GGA-PBE predicts that ScIn2AlN4 (Pmmm) has a bulk modulus B0 of 187 GPa.
r²SCAN gives PdNiGe (0 0 1) (P4/nmm) (12.4 Å thick) a workfunction of 4.39 eV.
rev-vdW-DF2 gives a neutral Nb-on-Al antisite defect in TiNbRu4Al2 (R-3m) (relative to the pure elements, supercell of 32 atoms) (remark: doubtful: it includes the strain energy of another functional's geometry) a ΔEf of 0.61 eV.
r²SCAN gives PtFe (C2/m) a density of states within about 0.4 eV of the Fermi energy of 0.773 states/eV per atom, a spin polarization P close to the Fermi level of -61.89 % and a maximum local spin moment of 3.194 μ_B. Experimentally, PtFe (CuAuI type, P4/mmm) has an ordered moment of 2.8 μB (for Fe, 300 K, ordered, moment parallel to c, neutron diffraction).
PET-MAD-S 1.6 (machine-learned potential) predicts that SnGeSi6C8 (Cm) has a V/N of 11.2 Å³/atom.
rVV10 gives the (001) surface of Pd (Fm-3m) (3.9 Å film) a density of states within about 0.2 eV of the Fermi energy of 2.061 states/eV per atom.
GGA-PBE gives ordered NiGe0.5Si0.5 (Pmc21) (remark: doubtful: it includes the strain energy of another functional's geometry) a formation energy of -0.30 eV/atom.
GGA-PBE predicts that Ge replacing Si (6-fold site) in NbReSi (P-62m) (11.1% Ge doping) has a density of states within about 0.4 eV of the Fermi energy of 0.514 states/eV per atom.